[r²SCAN] AgMgO₂ (space group Cmmm): lattice constant a = 5.553 Å, lattice constant b = 11.33 Å, lattice constant c = 2.993 Å, density = 5.791 g/cm³, mean distance to the nearest neighbour = 2.061 Å, mean distance from Ag to its 2 nearest neighbours = 2.066 Å